Relaxed structures from a DFT study of C2H4 adsorbed on Ir(100)

They can include metastable forms and reference structures, such as a clean host or a free molecule. Learned potentials proposed many of the starting structures, and made any amorphous part.

A slab (C2H4Ir80), relaxed in rev-vdW-DF2 with the first 48 atoms held:
86
Lattice="10.9144 0 0 0 10.9144 0 0 0 22.5" pbc="T T F"
Ir 0 0 6
Ir 2.729 0 6
Ir 5.457 0 6
Ir 8.186 0 6
Ir 0 2.729 6
Ir 2.729 2.729 6
Ir 5.457 2.729 6
Ir 8.186 2.729 6
Ir 0 5.457 6
Ir 2.729 5.457 6
Ir 5.457 5.457 6
Ir 8.186 5.457 6
Ir 0 8.186 6
Ir 2.729 8.186 6
Ir 5.457 8.186 6
Ir 8.186 8.186 6
Ir 1.364 1.364 7.929
Ir 4.093 1.364 7.929
Ir 6.822 1.364 7.929
Ir 9.55 1.364 7.929
Ir 1.364 4.093 7.929
Ir 4.093 4.093 7.929
Ir 6.822 4.093 7.929
Ir 9.55 4.093 7.929
Ir 1.364 6.822 7.929
Ir 4.093 6.822 7.929
Ir 6.822 6.822 7.929
Ir 9.55 6.822 7.929
Ir 1.364 9.55 7.929
Ir 4.093 9.55 7.929
Ir 6.822 9.55 7.929
Ir 9.55 9.55 7.929
Ir 0 0 9.859
Ir 2.729 0 9.859
Ir 5.457 0 9.859
Ir 8.186 0 9.859
Ir 0 2.729 9.859
Ir 2.729 2.729 9.859
Ir 5.457 2.729 9.859
Ir 8.186 2.729 9.859
Ir 0 5.457 9.859
Ir 2.729 5.457 9.859
Ir 5.457 5.457 9.859
Ir 8.186 5.457 9.859
Ir 0 8.186 9.859
Ir 2.729 8.186 9.859
Ir 5.457 8.186 9.859
Ir 8.186 8.186 9.859
Ir 1.364 1.362 11.816
Ir 4.088 1.365 11.813
Ir 6.822 1.363 11.811
Ir 9.555 1.365 11.813
Ir 1.364 4.093 11.82
Ir 4.097 4.098 11.835
Ir 6.822 4.091 11.829
Ir 9.546 4.098 11.835
Ir 1.364 6.822 11.82
Ir 4.097 6.816 11.835
Ir 6.822 6.823 11.829
Ir 9.546 6.816 11.835
Ir 4.088 9.549 11.813
Ir 9.555 9.549 11.813
Ir 1.364 9.552 11.816
Ir 6.822 9.552 11.811
Ir 2.73 0 13.639
Ir 5.456 0 13.635
Ir 8.187 0 13.635
Ir 10.913 0 13.639
Ir 0.002 2.726 13.64
Ir 2.727 2.726 13.64
Ir 5.455 2.705 13.634
Ir 8.188 2.705 13.634
Ir 0.012 5.457 13.647
Ir 2.716 5.457 13.647
Ir 0.002 8.189 13.64
Ir 2.727 8.189 13.64
Ir 5.455 8.209 13.634
Ir 8.188 8.209 13.634
Ir 5.477 5.457 13.697
Ir 8.166 5.457 13.697
C 6.078 5.457 15.758
C 7.564 5.457 15.758
H 8.021 4.549 16.176
H 5.62 4.55 16.176
H 5.621 6.365 16.176
H 8.021 6.364 16.177

A slab (C2H4Ir80), relaxed in rev-vdW-DF2 with the first 48 atoms held:
86
Lattice="10.9144 0 0 0 10.9144 0 0 0 22.5" pbc="T T F"
Ir 0 0 6
Ir 2.729 0 6
Ir 5.457 0 6
Ir 8.186 0 6
Ir 0 2.729 6
Ir 2.729 2.729 6
Ir 5.457 2.729 6
Ir 8.186 2.729 6
Ir 0 5.457 6
Ir 2.729 5.457 6
Ir 5.457 5.457 6
Ir 8.186 5.457 6
Ir 0 8.186 6
Ir 2.729 8.186 6
Ir 5.457 8.186 6
Ir 8.186 8.186 6
Ir 1.364 1.364 7.929
Ir 4.093 1.364 7.929
Ir 6.822 1.364 7.929
Ir 9.55 1.364 7.929
Ir 1.364 4.093 7.929
Ir 4.093 4.093 7.929
Ir 6.822 4.093 7.929
Ir 9.55 4.093 7.929
Ir 1.364 6.822 7.929
Ir 4.093 6.822 7.929
Ir 6.822 6.822 7.929
Ir 9.55 6.822 7.929
Ir 1.364 9.55 7.929
Ir 4.093 9.55 7.929
Ir 6.822 9.55 7.929
Ir 9.55 9.55 7.929
Ir 0 0 9.859
Ir 2.729 0 9.859
Ir 5.457 0 9.859
Ir 8.186 0 9.859
Ir 0 2.729 9.859
Ir 2.729 2.729 9.859
Ir 5.457 2.729 9.859
Ir 8.186 2.729 9.859
Ir 0 5.457 9.859
Ir 2.729 5.457 9.859
Ir 5.457 5.457 9.859
Ir 8.186 5.457 9.859
Ir 0 8.186 9.859
Ir 2.729 8.186 9.859
Ir 5.457 8.186 9.859
Ir 8.186 8.186 9.859
Ir 1.369 1.359 11.81
Ir 4.104 1.383 11.831
Ir 6.821 1.37 11.815
Ir 9.557 1.358 11.804
Ir 1.362 4.093 11.811
Ir 4.091 4.094 11.826
Ir 6.82 4.094 11.842
Ir 9.545 4.094 11.815
Ir 1.365 6.822 11.813
Ir 4.107 6.808 11.836
Ir 6.821 6.823 11.826
Ir 9.532 6.811 11.831
Ir 1.368 9.547 11.818
Ir 4.092 9.549 11.813
Ir 9.556 9.545 11.81
Ir 6.821 9.553 11.811
Ir 0.003 2.724 13.634
Ir 2.706 2.724 13.637
Ir 8.218 2.696 13.623
Ir 0.01 5.455 13.636
Ir 2.705 5.457 13.634
Ir 0.002 8.185 13.637
Ir 2.727 8.187 13.642
Ir 5.457 8.21 13.634
Ir 8.19 8.208 13.637
Ir 0.002 10.912 13.634
Ir 2.729 10.912 13.637
Ir 5.46 10.905 13.636
Ir 8.19 10.912 13.634
Ir 5.45 2.672 13.698
Ir 8.242 5.464 13.697
Ir 5.41 5.505 13.752
C 5.577 4.305 15.531
C 6.606 5.335 15.533
H 5.974 3.236 15.578
H 7.676 4.941 15.579
H 4.699 4.425 16.169
H 6.485 6.213 16.171

A slab (C2H4Ir80), relaxed in rev-vdW-DF2 with the first 48 atoms held:
86
Lattice="10.9144 0 0 0 10.9144 0 0 0 22.5" pbc="T T F"
Ir 0 0 6
Ir 2.729 0 6
Ir 5.457 0 6
Ir 8.186 0 6
Ir 0 2.729 6
Ir 2.729 2.729 6
Ir 5.457 2.729 6
Ir 8.186 2.729 6
Ir 0 5.457 6
Ir 2.729 5.457 6
Ir 5.457 5.457 6
Ir 8.186 5.457 6
Ir 0 8.186 6
Ir 2.729 8.186 6
Ir 5.457 8.186 6
Ir 8.186 8.186 6
Ir 1.364 1.364 7.929
Ir 4.093 1.364 7.929
Ir 6.822 1.364 7.929
Ir 9.55 1.364 7.929
Ir 1.364 4.093 7.929
Ir 4.093 4.093 7.929
Ir 6.822 4.093 7.929
Ir 9.55 4.093 7.929
Ir 1.364 6.822 7.929
Ir 4.093 6.822 7.929
Ir 6.822 6.822 7.929
Ir 9.55 6.822 7.929
Ir 1.364 9.55 7.929
Ir 4.093 9.55 7.929
Ir 6.822 9.55 7.929
Ir 9.55 9.55 7.929
Ir 0 0 9.859
Ir 2.729 0 9.859
Ir 5.457 0 9.859
Ir 8.186 0 9.859
Ir 0 2.729 9.859
Ir 2.729 2.729 9.859
Ir 5.457 2.729 9.859
Ir 8.186 2.729 9.859
Ir 0 5.457 9.859
Ir 2.729 5.457 9.859
Ir 5.457 5.457 9.859
Ir 8.186 5.457 9.859
Ir 0 8.186 9.859
Ir 2.729 8.186 9.859
Ir 5.457 8.186 9.859
Ir 8.186 8.186 9.859
Ir 1.373 1.372 11.838
Ir 4.084 1.372 11.838
Ir 6.817 1.364 11.817
Ir 9.555 1.364 11.817
Ir 1.373 4.085 11.838
Ir 4.084 4.085 11.838
Ir 6.817 4.093 11.817
Ir 9.555 4.094 11.817
Ir 1.362 6.819 11.813
Ir 4.095 6.819 11.813
Ir 6.825 6.824 11.815
Ir 9.547 6.824 11.815
Ir 6.825 9.548 11.815
Ir 9.547 9.548 11.815
Ir 1.362 9.553 11.813
Ir 4.095 9.553 11.813
Ir 8.186 0 13.64
Ir 5.486 2.729 13.64
Ir 8.186 2.729 13.634
Ir 10.886 2.729 13.639
Ir 2.729 5.484 13.636
Ir 5.459 5.465 13.637
Ir 8.186 5.457 13.64
Ir 10.912 5.465 13.637
Ir 0.002 8.186 13.637
Ir 2.729 8.186 13.633
Ir 5.455 8.186 13.637
Ir 8.186 8.186 13.637
Ir 2.729 10.887 13.636
Ir 5.459 10.906 13.637
Ir 10.912 10.907 13.637
Ir 2.728 2.729 13.804
C 2.018 2.73 15.895
C 3.442 2.73 15.895
H 1.488 1.807 16.139
H 3.972 1.806 16.137
H 1.488 3.653 16.137
H 3.972 3.653 16.136

A slab (C2H4Ir80), relaxed in rev-vdW-DF2 with the first 48 atoms held:
86
Lattice="10.9144 0 0 0 10.9144 0 0 0 22.5" pbc="T T F"
Ir 0 0 6
Ir 2.729 0 6
Ir 5.457 0 6
Ir 8.186 0 6
Ir 0 2.729 6
Ir 2.729 2.729 6
Ir 5.457 2.729 6
Ir 8.186 2.729 6
Ir 0 5.457 6
Ir 2.729 5.457 6
Ir 5.457 5.457 6
Ir 8.186 5.457 6
Ir 0 8.186 6
Ir 2.729 8.186 6
Ir 5.457 8.186 6
Ir 8.186 8.186 6
Ir 1.364 1.364 7.929
Ir 4.093 1.364 7.929
Ir 6.822 1.364 7.929
Ir 9.55 1.364 7.929
Ir 1.364 4.093 7.929
Ir 4.093 4.093 7.929
Ir 6.822 4.093 7.929
Ir 9.55 4.093 7.929
Ir 1.364 6.822 7.929
Ir 4.093 6.822 7.929
Ir 6.822 6.822 7.929
Ir 9.55 6.822 7.929
Ir 1.364 9.55 7.929
Ir 4.093 9.55 7.929
Ir 6.822 9.55 7.929
Ir 9.55 9.55 7.929
Ir 0 0 9.859
Ir 2.729 0 9.859
Ir 5.457 0 9.859
Ir 8.186 0 9.859
Ir 0 2.729 9.859
Ir 2.729 2.729 9.859
Ir 5.457 2.729 9.859
Ir 8.186 2.729 9.859
Ir 0 5.457 9.859
Ir 2.729 5.457 9.859
Ir 5.457 5.457 9.859
Ir 8.186 5.457 9.859
Ir 0 8.186 9.859
Ir 2.729 8.186 9.859
Ir 5.457 8.186 9.859
Ir 8.186 8.186 9.859
Ir 1.37 1.369 11.835
Ir 4.087 1.369 11.836
Ir 6.82 1.36 11.813
Ir 9.551 1.36 11.813
Ir 1.362 4.093 11.829
Ir 4.095 4.093 11.829
Ir 6.823 4.093 11.811
Ir 9.548 4.093 11.81
Ir 1.37 6.818 11.835
Ir 4.088 6.817 11.835
Ir 6.821 6.826 11.813
Ir 9.551 6.826 11.813
Ir 1.364 9.55 11.82
Ir 4.093 9.55 11.82
Ir 6.824 9.55 11.816
Ir 9.548 9.55 11.816
Ir 8.186 0.001 13.639
Ir 5.48 2.726 13.634
Ir 8.185 2.728 13.635
Ir 10.891 2.726 13.633
Ir 5.481 5.46 13.634
Ir 8.186 5.459 13.635
Ir 10.891 5.46 13.634
Ir 2.729 8.198 13.647
Ir 5.46 8.188 13.64
Ir 8.186 8.185 13.639
Ir 10.911 8.188 13.64
Ir 2.729 10.902 13.648
Ir 5.46 10.913 13.64
Ir 10.911 10.913 13.64
Ir 2.727 2.749 13.697
Ir 2.73 5.439 13.696
C 2.715 3.351 15.758
C 2.74 4.838 15.758
H 1.795 2.911 16.17
H 3.611 2.878 16.184
H 1.843 5.311 16.181
H 3.659 5.279 16.17

A slab (C2H4Ir80), relaxed in rev-vdW-DF2 with the first 48 atoms held:
86
Lattice="10.9144 0 0 0 10.9144 0 0 0 22.5" pbc="T T F"
Ir 0 0 6
Ir 2.729 0 6
Ir 5.457 0 6
Ir 8.186 0 6
Ir 0 2.729 6
Ir 2.729 2.729 6
Ir 5.457 2.729 6
Ir 8.186 2.729 6
Ir 0 5.457 6
Ir 2.729 5.457 6
Ir 5.457 5.457 6
Ir 8.186 5.457 6
Ir 0 8.186 6
Ir 2.729 8.186 6
Ir 5.457 8.186 6
Ir 8.186 8.186 6
Ir 1.364 1.364 7.929
Ir 4.093 1.364 7.929
Ir 6.822 1.364 7.929
Ir 9.55 1.364 7.929
Ir 1.364 4.093 7.929
Ir 4.093 4.093 7.929
Ir 6.822 4.093 7.929
Ir 9.55 4.093 7.929
Ir 1.364 6.822 7.929
Ir 4.093 6.822 7.929
Ir 6.822 6.822 7.929
Ir 9.55 6.822 7.929
Ir 1.364 9.55 7.929
Ir 4.093 9.55 7.929
Ir 6.822 9.55 7.929
Ir 9.55 9.55 7.929
Ir 0 0 9.859
Ir 2.729 0 9.859
Ir 5.457 0 9.859
Ir 8.186 0 9.859
Ir 0 2.729 9.859
Ir 2.729 2.729 9.859
Ir 5.457 2.729 9.859
Ir 8.186 2.729 9.859
Ir 0 5.457 9.859
Ir 2.729 5.457 9.859
Ir 5.457 5.457 9.859
Ir 8.186 5.457 9.859
Ir 0 8.186 9.859
Ir 2.729 8.186 9.859
Ir 5.457 8.186 9.859
Ir 8.186 8.186 9.859
Ir 1.371 1.364 11.808
Ir 4.095 1.364 11.816
Ir 6.821 1.364 11.812
Ir 9.55 1.364 11.811
Ir 1.353 4.106 11.827
Ir 4.095 4.095 11.818
Ir 6.821 4.093 11.818
Ir 9.541 4.09 11.82
Ir 1.362 6.822 11.827
Ir 4.098 6.822 11.82
Ir 6.829 6.822 11.821
Ir 9.558 6.822 11.826
Ir 1.353 9.537 11.827
Ir 4.095 9.548 11.818
Ir 6.821 9.551 11.818
Ir 9.541 9.553 11.82
Ir 0.002 0.022 13.631
Ir 2.732 0.004 13.639
Ir 5.46 0.002 13.638
Ir 8.182 0.01 13.638
Ir 0.002 2.707 13.631
Ir 2.732 2.725 13.639
Ir 5.46 2.726 13.638
Ir 8.182 2.718 13.638
Ir 2.747 5.455 13.64
Ir 5.464 5.455 13.64
Ir 2.747 8.189 13.64
Ir 5.464 8.188 13.64
Ir 0.05 5.399 13.705
Ir 8.184 5.459 13.694
Ir 0.05 8.245 13.705
Ir 8.184 8.184 13.694
C 9.384 6.071 15.336
C 9.383 7.572 15.337
H 10.502 5.648 15.478
H 10.501 7.996 15.478
H 8.93 5.575 16.211
H 8.928 8.067 16.211
